First-principles data

According to DFT (r2SCAN), the oxygen vacancy with an added hydrogen atom near the interface of orthorhombic Hf0.5Zr0.5O2(100) deposited on amorphous SiO2 (3.0 Å beyond interface 1, inside orthorhombic Hf0.5Zr0.5O2) (remark: one site in one model; includes a wider rearrangement of the stack; the same calculation in HSE06 missed its lab check) has a (0/-1) charge transition level above the VBM of orthorhombic Hf0.5Zr0.5O2 of 4.30 eV.